{"compound": "Y3Mg2Au4 intermetallic", "space_group": "Amm2, No. 38", "method": "DFT (r2SCAN)", "hyperbolic spectral bandwidth Δ(ħω) [eV]": 0.00, "average interband contribution to Im(ε) in the 800–2500 nm range": 36}
{"compound": "YPt2In intermetallic", "space_group": "P63/mmc, No. 194", "method": "DFT (r2SCAN)", "hyperbolic spectral bandwidth Δ(ħω) [eV]": 0.00, "average interband contribution to Im(ε) in the 800–2500 nm range": 36}
{"compound": "Ca5Ag2In intermetallic", "space_group": "I4/mcm, No. 140", "method": "DFT (r2SCAN)", "hyperbolic spectral bandwidth Δ(ħω) [eV]": 0.00, "average interband contribution to Im(ε) in the 800–2500 nm range": 37}
{"compound": "Ba2Pd4AgBi3 intermetallic", "space_group": "P-4m2, No. 115", "method": "r2SCAN+rVV10", "hyperbolic spectral bandwidth Δ(ħω) [eV]": 0.00, "average interband contribution to Im(ε) in the 800–2500 nm range": 25}
{"compound": "SrNi2As2", "space_group": "I4/mmm", "method": "DFT (r2SCAN)", "hyperbolic spectral bandwidth Δ(ħω) [eV]": 0.00, "average interband contribution to Im(ε) in the 800–2500 nm range": 26}
{"compound": "YAuGa", "space_group": "P63/mmc", "method": "DFT (r2SCAN)", "hyperbolic spectral bandwidth Δ(ħω) [eV]": 0.00, "average interband contribution to Im(ε) in the 800–2500 nm range": 17}
{"compound": "ZrCu4Zn8 intermetallic", "space_group": "I4/mmm, No. 139", "method": "DFT (r2SCAN)", "hyperbolic spectral bandwidth Δ(ħω) [eV]": 0.00, "average interband contribution to Im(ε) in the 800–2500 nm range": 57}
{"compound": "BaPdZn3", "space_group": "Cmcm", "method": "DFT (r2SCAN)", "hyperbolic spectral bandwidth Δ(ħω) [eV]": 0.00, "average interband contribution to Im(ε) in the 800–2500 nm range": 40}
{"compound": "ScAg8In2 intermetallic", "space_group": "C2/m, No. 12", "method": "DFT (r2SCAN)", "hyperbolic spectral bandwidth Δ(ħω) [eV]": 0.00, "average interband contribution to Im(ε) in the 800–2500 nm range": 54}
{"compound": "barium rhodium platinum boride (Ba3Rh6PtB2)", "space_group": "R-3m, No. 166", "method": "DFT (r2SCAN)", "hyperbolic spectral bandwidth Δ(ħω) [eV]": 0.00, "average interband contribution to Im(ε) in the 800–2500 nm range": 43}
{"compound": "VCr2Ni9 intermetallic", "space_group": "P4/mmm, No. 123", "method": "DFT (r2SCAN)", "hyperbolic spectral bandwidth Δ(ħω) [eV]": 0.00, "average interband contribution to Im(ε) in the 800–2500 nm range": 57}
{"compound": "Ca2Cu3In intermetallic", "space_group": "Fmmm, No. 69", "method": "DFT (r2SCAN)", "hyperbolic spectral bandwidth Δ(ħω) [eV]": 0.00, "average interband contribution to Im(ε) in the 800–2500 nm range": 24}
{"compound": "CaAu2GaAl", "space_group": "P4/nmm", "method": "DFT (r2SCAN)", "hyperbolic spectral bandwidth Δ(ħω) [eV]": 0.00, "average interband contribution to Im(ε) in the 800–2500 nm range": 51}
{"compound": "LaNi4Zn2 intermetallic", "space_group": "I4/mmm, No. 139", "method": "DFT (r2SCAN)", "hyperbolic spectral bandwidth Δ(ħω) [eV]": 0.00, "average interband contribution to Im(ε) in the 800–2500 nm range": 47}
{"compound": "calcium nickel rhodium carbide (CaNiRh2C)", "space_group": "P4/mmm, No. 123", "method": "DFT (r2SCAN)", "hyperbolic spectral bandwidth Δ(ħω) [eV]": 0.00, "average interband contribution to Im(ε) in the 800–2500 nm range": 34}
{"compound": "YPdGa2 intermetallic", "space_group": "Cmcm, No. 63", "method": "DFT (r2SCAN)", "hyperbolic spectral bandwidth Δ(ħω) [eV]": 0.00, "average interband contribution to Im(ε) in the 800–2500 nm range": 28}
{"compound": "La4Bi2PTe", "space_group": "P2/m, No. 10", "method": "r2SCAN+rVV10", "hyperbolic spectral bandwidth Δ(ħω) [eV]": 0.00, "average interband contribution to Im(ε) in the 800–2500 nm range": 3.0}
{"compound": "La3Ni2Zn9", "space_group": "Immm", "method": "DFT (r2SCAN)", "hyperbolic spectral bandwidth Δ(ħω) [eV]": 0.00, "average interband contribution to Im(ε) in the 800–2500 nm range": 51}
{"compound": "SrMg4Ga2", "space_group": "Cmmm", "method": "DFT (r2SCAN)", "hyperbolic spectral bandwidth Δ(ħω) [eV]": 0.00, "average interband contribution to Im(ε) in the 800–2500 nm range": 31}
{"compound": "calcium rhodium gallium silicide (CaRh2GaSi)", "space_group": "I4mm, No. 107", "method": "DFT (r2SCAN)", "hyperbolic spectral bandwidth Δ(ħω) [eV]": 0.00, "average interband contribution to Im(ε) in the 800–2500 nm range": 20}
{"compound": "BaPd3Zn2 intermetallic", "space_group": "P6/mmm, No. 191", "method": "DFT (r2SCAN)", "hyperbolic spectral bandwidth Δ(ħω) [eV]": 0.00, "average interband contribution to Im(ε) in the 800–2500 nm range": 19}
{"compound": "Ca3Mg2Ga4 intermetallic", "space_group": "C2/m, No. 12", "method": "DFT (r2SCAN)", "hyperbolic spectral bandwidth Δ(ħω) [eV]": 0.00, "average interband contribution to Im(ε) in the 800–2500 nm range": 30}
{"compound": "Mg2Au2In intermetallic", "space_group": "P4/mbm, No. 127", "method": "DFT (r2SCAN)", "hyperbolic spectral bandwidth Δ(ħω) [eV]": 0.00, "average interband contribution to Im(ε) in the 800–2500 nm range": 63}
{"compound": "CuAu4Al3 intermetallic", "space_group": "I4/mmm, No. 139", "method": "DFT (r2SCAN)", "hyperbolic spectral bandwidth Δ(ħω) [eV]": 0.00, "average interband contribution to Im(ε) in the 800–2500 nm range": 40}